Simulation summary

compound  case  functional  remark  result
amorphous In-Ga-Zn-O (In:Ga:Zn = 1:1:4)  O atom (bonded to 4 Zn at 1.92 to 2.03 Å), non-defective cell, melt-quench realization 1  r²SCAN with semicore states  such values missed their lab check; a learned potential made the glass  C_Q (e²qQ/h) of ¹⁷O -2.14 MHz
amorphous In-Zn oxide (In:Zn = 5:1)  O atom (bonded to 3 In and 1 Zn; 3.59 Å from the defect) at an O vacancy (charge 0; the missing O was bonded to 1 In and 2 Zn; nearest metals In at 1.7 Å, Zn at 1.7 Å, Zn at 2.6 Å, In at 3.5 Å and In at 3.6 Å)  LAK on r²SCAN geometries  such values missed their lab check; a learned potential made the glass; the sign means little, as η is near 1  C_Q (e²qQ/h) of ¹⁷O -1.85 MHz
InGaZnO4 (amorphous, quench rate = 270 K/ps)  O atom (bonded to 1 In, 2 Ga and 1 Zn at 1.85 to 2.34 Å), non-defective cell, melt-quench realization 5  HSE06 on r²SCAN geometries  such values missed their lab check; a learned potential made the glass  C_Q (e²qQ/h) of ¹⁷O 3.73 MHz
amorphous In-Ga-Zn-O (In:Ga:Zn = 2:3:1)  O atom (bonded to 1 In and 2 Ga; 2.65 Å from the defect) at an O vacancy holding two H (charge 0; as two H on metals; the missing O was bonded to 1 In and 2 Ga; nearest metals Ga at 1.8 Å, In at 2.1 Å, Ga at 2.5 Å, Zn at 3.3 Å and Ga at 3.4 Å)  r2SCAN  such values missed their lab check; a learned potential made the glass  C_Q (e²qQ/h) of ¹⁷O 4.86 MHz; η (EFG) 0.55
amorphous In-Ga-Zn-O (In:Ga:Zn = 4:2:3)  O atom (bonded to 1 In, 1 Ga and 1 Zn at 1.89 to 2.10 Å), non-defective cell, melt-quench realization 5  r2SCAN  such values missed their lab check; a learned potential made the glass  C_Q (e²qQ/h) of ¹⁷O 4.98 MHz; η (EFG) 0.83
amorphous In-Ga oxide (In:Ga = 1:2)  O atom (bonded to 3 Ga; 3.30 Å from the defect) at interstitial H (charge -1; as H on metal; nearest metals Ga at 1.8 Å, In at 1.9 Å, In at 2.7 Å, Ga at 2.9 Å and Ga at 3.4 Å)  HSE06 on r²SCAN geometries  such values missed their lab check; a learned potential made the glass; usually not the lowest form at this charge  C_Q (e²qQ/h) of ¹⁷O 6.59 MHz
amorphous Ga-Zn oxide (Ga:Zn = 1:5)  O atom (bonded to 4 Zn at 1.91 to 2.00 Å), defect-free, quenched sample 1  r²SCAN with semicore states  such values missed their lab check; a learned potential made the glass  C_Q (e²qQ/h) of ¹⁷O 1.40 MHz
amorphous In-Ga-Zn-O (In:Ga:Zn = 3:1:1)  O atom (bonded to 2 In, 1 Ga and 1 Zn; 2.73 Å from the defect) at an O vacancy (charge +2; the missing O was bonded to 1 In and 2 Ga; nearest metals Ga at 2.0 Å, In at 2.1 Å, Ga at 2.3 Å, Zn at 2.7 Å and In at 3.4 Å)  LAK on r²SCAN geometries  such values missed their lab check; a learned potential made the glass  C_Q (e²qQ/h) of ¹⁷O -3.37 MHz
amorphous In-Ga-Zn-O (In:Ga:Zn = 4:1:1)  O atom (bonded to 2 In and 1 Ga at 1.82 to 2.16 Å), non-defective cell, melt-quench realization 3  r2SCAN  such values missed their lab check; a learned potential made the glass  C_Q (e²qQ/h) of ¹⁷O 5.47 MHz; η (EFG) 0.20
amorphous In-Ga-Zn-O (In:Ga:Zn = 3:1:2)  O atom (bonded to 2 In and 1 Zn at 1.86 to 2.12 Å), non-defective cell, melt-quench realization 3  HSE06 on r²SCAN geometries  such values missed their lab check; a learned potential made the glass  C_Q (e²qQ/h) of ¹⁷O 4.21 MHz
amorphous In-Ga-Zn-O (In:Ga:Zn = 5:1:3)  O atom (bonded to 2 In and 2 Zn; 2.60 Å from the defect) at interstitial H (charge -1; as a hydroxyl; nearest metals Zn at 2.3 Å, Zn at 2.6 Å, Zn at 2.6 Å, In at 2.7 Å and Ga at 3.0 Å)  r2SCAN  such values missed their lab check; a learned potential made the glass; it may ionize in a larger cell; metals trap two of the electrons, and in HSE06 such forms are almost never as stable as charge +1  C_Q (e²qQ/h) of ¹⁷O 1.55 MHz; η (EFG) 0.69
amorphous In-Ga oxide (In:Ga = 2:1)  O atom (of a hydroxyl; neighbours Ga at 1.92 Å (which has 5 O), In at 2.11 Å (6 O); H at 0.967 Å; 0.97 Å from the defect) at interstitial H (charge -1; as a hydroxyl; nearest metals Ga at 2.4 Å, In at 2.6 Å, In at 2.6 Å, Ga at 2.8 Å and In at 2.9 Å)  LAK on r²SCAN geometries  such values missed their lab check; a learned potential made the glass; metals trap two of the electrons, and in HSE06 such forms are almost never as stable as charge +1  C_Q (e²qQ/h) of ¹⁷O -7.15 MHz; η (EFG) 0.68
amorphous Ga-Zn mixed oxide with a molar Ga-to-Zn ratio of 2:1  O atom (bonded to 3 Ga; 2.75 Å from the defect) at interstitial H (charge -1; as a hydroxyl; nearest metals Ga at 2.4 Å, Zn at 2.4 Å, Ga at 2.7 Å, Ga at 2.9 Å and Ga at 2.9 Å)  HSE06 on r²SCAN geometries  such values missed their lab check; a learned potential made the glass; metals trap two of the electrons, and in HSE06 such forms are almost never as stable as charge +1; includes a lasting rearrangement of the glass  C_Q (e²qQ/h) of ¹⁷O 4.98 MHz
amorphous In-Ga-Zn-O (In:Ga:Zn = 1:2:1)  O atom (bonded to 1 In, 1 Ga and 1 Zn; 3.98 Å from the defect) at an O vacancy (charge +2; the missing O was bonded to 3 Ga; nearest metals Ga at 2.5 Å, Ga at 2.6 Å, Ga at 2.8 Å, Zn at 3.5 Å and Ga at 3.6 Å)  r2SCAN  such values missed their lab check; a learned potential made the glass; includes a lasting rearrangement of the glass  C_Q (e²qQ/h) of ¹⁷O 5.25 MHz; η (EFG) 0.62
amorphous Ga-Zn mixed oxide with a molar Ga-to-Zn ratio of 5:1  O atom (bonded to 3 Ga; to 3 Ga and 1 Zn without the defect; 3.78 Å from the defect) at interstitial H (charge -1; as a hydroxyl; nearest metals Ga at 2.3 Å, Zn at 2.8 Å, Ga at 3.0 Å, Ga at 3.1 Å and Ga at 3.1 Å)  r2SCAN  such values missed their lab check; a learned potential made the glass; metals trap two of the electrons, and in HSE06 such forms are almost never as stable as charge +1  C_Q (e²qQ/h) of ¹⁷O 4.93 MHz; η (EFG) 0.24
In2O3 in the amorphous state  O atom (bonded to 4 In; 3.62 Å from the defect) at interstitial H (charge +1; as a hydroxyl; nearest metals In at 2.7 Å, In at 2.7 Å, In at 2.8 Å, In at 3.1 Å and In at 3.3 Å)  HSE06 on r²SCAN geometries  such values missed their lab check; a learned potential made the glass; includes a lasting rearrangement of the glass  C_Q (e²qQ/h) of ¹⁷O -2.34 MHz
amorphous In-Ga mixed oxide with a molar In-to-Ga ratio of 1:1  O atom (neighbours Ga at 1.81 Å (which has 5 O), In at 2.06 Å (5 O), In at 2.10 Å (5 O); 2.47 Å from the defect) at interstitial H (charge -1; as H on metal; nearest metals Ga at 1.7 Å, In at 2.0 Å, Ga at 3.3 Å, In at 3.3 Å and In at 3.4 Å)  HSE06 on r²SCAN geometries  such values missed their lab check; a learned potential made the glass; usually not the lowest form at this charge; the sign means little, as η is near 1  C_Q (e²qQ/h) of ¹⁷O 5.16 MHz; η (EFG) 0.97
amorphous In-Zn mixed oxide with a molar In-to-Zn ratio of 1:1  O atom (bonded to 4 In; 3.94 Å from the defect) at interstitial H (charge -1; as H on metal; nearest metals In at 1.8 Å, In at 2.0 Å, In at 2.9 Å, In at 2.9 Å and In at 3.0 Å)  HSE06 on r²SCAN geometries  such values missed their lab check; a learned potential made the glass; usually not the lowest form at this charge  C_Q (e²qQ/h) of ¹⁷O -1.76 MHz
amorphous In-Ga-Zn-O (In:Ga:Zn = 1:4:1)  O atom (bonded to 3 Ga; 3.63 Å from the defect) at interstitial H (charge -1; as a hydroxyl; nearest metals Ga at 2.4 Å, Ga at 2.5 Å, In at 2.6 Å, Ga at 2.7 Å and In at 2.9 Å)  r2SCAN  such values missed their lab check; a learned potential made the glass; metals trap two of the electrons, and in HSE06 such forms are almost never as stable as charge +1; includes a lasting rearrangement of the glass  C_Q (e²qQ/h) of ¹⁷O 5.04 MHz; η (EFG) 0.26
amorphous In-Ga-Zn oxide (In:Ga:Zn = 2:2:1)  O atom (bonded to 1 In and 2 Ga; 3.34 Å from the defect) at interstitial H (charge -1; as a hydroxyl; nearest metals Ga at 2.3 Å, Ga at 2.8 Å, In at 2.9 Å, Zn at 2.9 Å and In at 3.3 Å)  HSE06 on r²SCAN geometries  such values missed their lab check; a learned potential made the glass; metals trap two of the electrons, and in HSE06 such forms are almost never as stable as charge +1; includes a lasting rearrangement of the glass  C_Q (e²qQ/h) of ¹⁷O 5.19 MHz
amorphous In-Ga-Zn-O (In:Ga:Zn = 1:3:6)  O atom (bonded to 1 Ga and 2 Zn at 1.83 to 1.94 Å), non-defective cell, melt-quench realization 1  r2SCAN  such values missed their lab check; a learned potential made the glass; the sign means little, as η is near 1  C_Q (e²qQ/h) of ¹⁷O -4.53 MHz; η (EFG) 0.92
amorphous In-Ga-Zn-O (In:Ga:Zn = 10:1:1)  O atom (bonded to 4 In; 3.05 Å from the defect) at an O vacancy (charge +2; the missing O was bonded to 3 In; nearest metals In at 2.3 Å, In at 2.3 Å, In at 2.5 Å, In at 3.1 Å and In at 3.2 Å)  HSE06 on r²SCAN geometries  such values missed their lab check; a learned potential made the glass  C_Q (e²qQ/h) of ¹⁷O 3.49 MHz
amorphous In-Ga-Zn-O (In:Ga:Zn = 5:1:6)  O atom (bonded to 1 In and 2 Zn; 3.87 Å from the defect) at interstitial H (charge +1; as a hydroxyl; nearest metals Zn at 2.2 Å, Zn at 2.3 Å, Zn at 2.4 Å, In at 2.8 Å and In at 2.9 Å)  LAK on r²SCAN geometries  such values missed their lab check; a learned potential made the glass  C_Q (e²qQ/h) of ¹⁷O -2.10 MHz
amorphous In-Ga-Zn oxide (In:Ga:Zn = 2:1:2)  O atom (bonded to 4 In at 2.12 to 2.17 Å), defect-free, quenched sample 3  LAK on r²SCAN geometries  such values missed their lab check; a learned potential made the glass  C_Q (e²qQ/h) of ¹⁷O 1.05 MHz